{"compound": "perovskite barium metastannate", "system": "(110) plane strained biaxially by +2.4%", "method": "HSE06", "calculated bandgap energy [eV]": 1.48, "experiment": "unstrained BaSnO3 (perovskite, Pm-3m): band gap = 3.1 eV"}